Simulation summary

[r2SCAN+rVV10] a 5-atom Fe cluster on Mo(110), lowest heaped or upright form: smallest Fe-Fe separation within the cluster = 2.31 Å, shortest distance to a surface Mo atom = 2.45 Å, overall charge state of the cluster from Bader charge analysis = -0.12 e, net spin magnetisation of the cluster by Hirshfeld partitioning = 14.8 μ_B, E_adh (vs. isolated cluster at its as-adsorbed geometry, positive if bound) = 11.27 eV
[r2SCAN+rVV10] 6-atom Fe cluster on TiN(111) terminated by a complete F layer at the positions of the next N layer, most stable isomer not lying flat on the surface (remark: an idealized termination): smallest Fe-Fe separation within the cluster = 2.32 Å, shortest distance to a surface F atom = 2.15 Å, overall charge state of the cluster from Bader charge analysis = 0.77 e, net spin magnetisation of the cluster by Hirshfeld partitioning = 20.4 μ_B, E_adh (vs. isolated cluster at its as-adsorbed geometry, positive if bound) = 1.13 eV
[r2SCAN+rVV10] a 6-atom Fe cluster on monolayer 1T-HfS2, lowest flat-lying form (remark: its magnetic state differs between methods; the flat form isn't level): smallest Fe-Fe separation within the cluster = 2.37 Å, shortest distance to a surface S atom = 2.19 Å, overall charge state of the cluster from Bader charge analysis = 2.04 e, net spin magnetisation of the cluster by Hirshfeld partitioning = 15.6 μ_B, E_adh (vs. isolated cluster at its as-adsorbed geometry, positive if bound) = 8.57 eV